Sr3Ag8 (Immm) by DFT (r2SCAN) -> enthalpy of formation -0.20 eV per atom
Sc₄SbTe₄ (C2/m, monoclinic) by r2SCAN+rVV10 -> enthalpy of formation -1.37 eV per atom
La3TlN (Pm-3m) by r2SCAN+rVV10 -> enthalpy of formation -1.02 eV per atom
Ti3N (R-3c) by r2SCAN+rVV10 -> enthalpy of formation -1.10 eV per atom
Ta₈Lu₇HoO₃₂ (C2, monoclinic) by r2SCANh -> enthalpy of formation -3.56 eV per atom
Ga₇Au₄Y₃ (C2/m, monoclinic) by DFT (r2SCAN) -> enthalpy of formation -0.67 eV per atom
CaBi2Se2F4 (I4/mmm) by DFT (r2SCAN) -> enthalpy of formation -2.29 eV per atom
UK₄O₅ (P-1, triclinic) by hybrid DFT (HSE06) -> enthalpy of formation -2.36 eV per atom
WCo17Si6B3 (Amm2), no spin by DFT (r2SCAN) -> enthalpy of formation -0.11 eV per atom
GaAg₂BS₄ (I-4, tetragonal) by r2SCANh -> enthalpy of formation -0.51 eV per atom
NiMgO₂ (I4₁/amd, tetragonal) by r2SCAN+U -> enthalpy of formation -2.15 eV per atom
ZnPtU (Pnma, orthorhombic), no spin by DFT (r2SCAN) -> enthalpy of formation -0.46 eV per atom
As₂TeSe₆ (C2/m, monoclinic) by vdW-DF3-opt2 -> enthalpy of formation -0.01 eV per atom
CdZr (P4/mmm, tetragonal) by DFT (r2SCAN) -> enthalpy of formation -0.15 eV per atom
In₃₁MoP₃₂ (Cmm2, orthorhombic) by r2SCAN+rVV10 -> enthalpy of formation -0.32 eV per atom
Pd₄Ge (P-1, triclinic) by DFT (r2SCAN) -> enthalpy of formation -0.34 eV per atom
MgCu₂SiSe₂S₂ (Pmn2₁, orthorhombic) by hybrid DFT (HSE06) -> enthalpy of formation -0.76 eV per atom
Rh₇Sb (Fm-3m, cubic) by DFT (r2SCAN) -> enthalpy of formation -0.12 eV per atom
samarium(III) telluride (Pnma, orthorhombic) by DFT (r2SCAN) -> enthalpy of formation -1.70 eV per atom
La₂PI₂ (P-3m1, trigonal) by vdW-DF3-opt2 -> enthalpy of formation -1.62 eV per atom
Ni₃CoSi₄ (Pm, monoclinic) by DFT (r2SCAN) -> enthalpy of formation -0.47 eV per atom
ZnRh₃Mg₄ (I4/mmm, tetragonal) by DFT (r2SCAN) -> enthalpy of formation -0.45 eV per atom
SnZnMgO₄ (P4₃22, tetragonal) by DFT (r2SCAN) -> enthalpy of formation -2.14 eV per atom
In₈GeSi₇O₂₈ (Cm, monoclinic) by B3LYP -> enthalpy of formation -2.34 eV per atom
RbBiZnTe3 (Cmcm) by r2SCAN+rVV10 -> enthalpy of formation -0.66 eV per atom
Zn₁₀Rh₁₈ScB₈ (P4/mbm, tetragonal) by DFT (r2SCAN) -> enthalpy of formation -0.48 eV per atom
Cu4Hg8Ga3NbS16 (I-4) by DFT (r2SCAN) -> enthalpy of formation -0.44 eV per atom
Ti3SnO8 (P2) by hybrid DFT (HSE06) -> enthalpy of formation -2.79 eV per atom
rubidium oxalate (Pbam, orthorhombic) by r2SCAN+rVV10 -> enthalpy of formation -1.70 eV per atom
TiLaTlO₄ (P4/nmm, tetragonal) by r2SCAN+rVV10 -> enthalpy of formation -3.04 eV per atom
V₅Se₈ (C2/m, monoclinic) by r2SCAN+rVV10 -> enthalpy of formation -0.99 eV per atom
GaCdSbS (Pmn2₁, orthorhombic) by r2SCAN+rVV10 -> enthalpy of formation -0.48 eV per atom